Computed values

Q: What does DD-PBE0 on HSE06 geometries give for a C_{Si}-V_{Si} pair in 4H-silicon carbide (4H polytype, charge -2, spin 1, on the hexagonal site of Si and the quasi-cubic site of Si, about C1 symmetry, nucleus: C with 3 Si at 1.82 to 1.83 Å, 3.42 Å from the atom with the most spin)?
A: The isotropic ¹³C hyperfine coupling constant is 48.0 MHz, the ¹³C anisotropic hyperfine parameter b (A∥ = a + 2b) is 23.3 MHz and the ∫(ρ↑ − ρ↓) dV over the atom's Voronoi cell is 0.529 electrons.